DFT results

* ordered Hf0.75Zr0.25Se1.25S0.75, sheet: GGA-PBEsol (remark: doubtful: it includes the strain energy of another functional's geometry) formation enthalpy -1.41 eV/atom
* Sr2CuO3 (Immm, no. 71), substitutional Y impurity at the Sr site, 25% Y doping: r²SCAN (remark: doubtful) near-Fermi-level density of states (DOS, window half-width ≈ 0.4 eV) 0.237 states/eV per atom
* orthorhombic perovskite SrHfO3 (Pnma, no. 62), (001) surface plane, film thickness 11.5 Å: r²SCAN average nearest-neighbour interatomic distance 2.110 Å, slab thickness d between the centres of the outermost atoms 10.48 Å, shortest interatomic distance 1.925 Å
* ordered Mg0.5Zn0.5O (Pmn2_1, no. 31), (100) surface plane, film thickness 6.6 Å: GGA-PBE electron affinity 3.56 eV
* ordered GaSb0.4P0.4As0.2 (P1, no. 1): GGA-PBE mean interatomic distance between antimony and its 4 nearest neighbouring atoms 2.657 Å
* θ-Al2O3, neutral Al monovacancy (6-fold site), cell size N_atoms = 30: GGA-PBE M_tot per cell 2.999 μ_B, largest on-site spin moment 0.434 μ_B
* In4Ga2TeSe5, sheet: PBE+D4 electron affinity 4.27 eV
* CoAgAl2 (P4/mmm), (110) surface, 8.1 Å film: GGA-PBEsol net spin moment 0.01 μB/atom
* ordered GaTe0.5Se0.5 (P3m1, no. 156), sheet, 2 layers thick: r2SCAN+D3(BJ) (remark: doubtful) ionization potential (IP) 5.73 eV
* Cu8O2SeS (F-43m, no. 216): SevenNet-l3i5 (machine-learned potential) formation enthalpy -0.12 eV/atom
* PtPdGeSi (P2_1/m, no. 11), (010) surface plane, film thickness 5.4 Å: SevenNet-0 (machine-learned potential) specific surface energy 0.86 J/m²
* Fe2CoPd (P4/mmm, no. 123): r²SCAN near-Fermi-level density of states (DOS, window half-width ≈ 0.4 eV) 0.544 states/eV per atom, degree of spin polarisation around E_F -56.39 %, largest on-site spin moment 3.179 μ_B
* TaSiC2 (P63mc): GGA-PBEsol near-Fermi-level density of states (DOS, window half-width ≈ 0.4 eV) 0.342 states/eV per atom
* polar orthorhombic ZrO2: GGA-PBEsol calculated widest band gap in the vicinity of the Fermi level 3.863 eV, calculated energy of the lowest unoccupied state relative to the highest occupied state 3.863 eV; vs measured: ZrO2 (phase not stated): band gap = 5.68 eV
* CoAl (R-3m, no. 166), substitutional Ga impurity at the Co site, substitution level 1/16: optB88-vdW (remark: doubtful: it includes the strain energy of another functional's geometry) substitutional energy 0.64 eV
* Co6Cu (R-3m, no. 166), (11-20) surface plane, film thickness 3.7 Å: GGA-PBEsol average nearest-neighbour interatomic distance 2.301 Å, slab thickness d between the centres of the outermost atoms 2.429 Å, shortest interatomic distance 2.211 Å
* Ge3C (P-3m1, no. 164), substitutional Sb impurity at the Ge site (next to 4 Ge), substitution level 1/24: GGA-PBE near-Fermi-level density of states (DOS, window half-width ≈ 0.4 eV) 0.184 states/eV per atom
* wurtzite GaN (P6_3mc, no. 186), (10-10) surface plane, film thickness 8.4 Å: GGA-PBE ionization potential (IP) 5.64 eV; vs measured: GaN (P63mc): ionisation energy = 7.5 eV (p-type; sum of electron affinity and band gap)
* Pt4Tl2Bi3I3 (Cm, no. 8), sheet, 1-layer: HSE calculated direct band gap 1.817 eV
* CdInGaSe4 (I-4, no. 82): PET-OMAD-S+D3(BJ) (machine-learned potential) formation enthalpy -0.52 eV/atom
* La3Ga (Pm-3m, no. 221), (111) surface plane, film thickness 14.3 Å: PW91 (remark: doubtful: it includes the strain energy of another functional's geometry) specific surface energy 0.72 J/m²
* rock-salt EuO, (001) surface plane, film thickness 9.9 Å: r²SCAN net spin moment 3.50 μB/atom
* orthorhombic CuS (Cmcm, no. 63), (001) surface plane, film thickness 13.7 Å: PET-OMAD-S (machine-learned potential) specific surface energy 0.67 J/m²
* NbS2 (P4_2/mnm, no. 136), (100) surface plane, film thickness 15.0 Å: LDA (remark: doubtful: it includes the strain energy of another functional's geometry) specific surface energy 0.72 J/m²
* MgZnAl4O8 (F-43m), neutral H interstitial, 28-atom cell: WC calculated widest band gap in the vicinity of the Fermi level 1.161 eV, calculated energy of the lowest unoccupied state relative to the highest occupied state 0.834 eV
* RhAl3 (P-6m2, no. 187): GGA-PBEsol unit-cell parameter a 2.903 Å, unit-cell parameter c 8.298 Å, ρ 5.040 g/cm3, average nearest-neighbour interatomic distance 2.595 Å, shortest interatomic distance 2.520 Å
* Ta2NbIr (Fm-3m), (110) surface, 4.5 Å film: GGA-PBEsol workfunction 4.42 eV
* ordered PbTe0.25S0.25Se0.5 (P4mm, no. 99), (110) surface plane, film thickness 6.1 Å: GGA-PBE ionization potential (IP) 4.33 eV
* TaTiW2 (P2/m, no. 10), substitutional Bi impurity at the W site, 25% Bi doping: LDA near-Fermi-level density of states (DOS, window half-width ≈ 0.4 eV) 0.783 states/eV per atom
* Pt3PdGeSi3 (Pm, no. 6), substitutional As impurity at the Si site (next to 1 Pd, 5 Pt and 2 Si), substitution level 1/12: GGA-PBEsol unit-cell parameter a 5.634 Å, b-axis lattice constant 3.612 Å, unit-cell parameter c 6.003 Å, average distance from the dopant site to its 8 nearest neighbors 2.697 Å, volume change per atom 0.970 %
* VNbO4 (I-4m2, no. 119): GGA-PBEsol near-Fermi-level density of states (DOS, window half-width ≈ 0.2 eV) 0.589 states/eV per atom, degree of spin polarisation around E_F 89.86 %, largest on-site spin moment 1.336 μ_B
* Mg2CdC3N6 (C2/m): PBE0@PBE calculated electronic band gap 4.94 eV